Simulation summary

Compound, Case, Theory, Remark, Al 2p3/2 core-level shift with respect to the substrate line [eV], "Al 2p3/2 CLS in the initial-state approximation, relative to the substrate peak [eV]", Final-state contribution to the Al 2p3/2 core-level shift relative to the substrate peak [eV]
OH-terminated amorphous Al2O3 (7.2 OH nm⁻²), "surface Al atom (bonded to 5 O, and to N of the adsorbate; 1.8 Å below the adsorbate-free surface's top heavy atom) beside intact adsorbed W(NtBu)2(NMe2)2, coverage 0.45 per nm²", r2SCAN ΔSCF on r2SCAN+rVV10 geometries, "its lab check passed, but had no case like this; one small patch, and a learned potential made the glass; the surface is metastable, as it has a lower form; at best metastable, as a reacted form is lower", 0.22, 0.34, -0.12